Simulation summary

## Y3SnSb4 (Pm-3m)
AM05 results
remark: doubtful: the cell and its end members may not have kept one structure
ΔE_mix vs. Fm3̄m SnSb and Fm3̄m YSb: 75.95 meV atom⁻¹

## yttrium tin antimonide (YSn₃Sb₄) (Pm3̄m, #221)
LDA results
remark: doubtful: the cell and its end members may not have kept one structure
ΔE_mix vs. Fm3̄m SnSb and Fm3̄m YSb: 103.0 meV atom⁻¹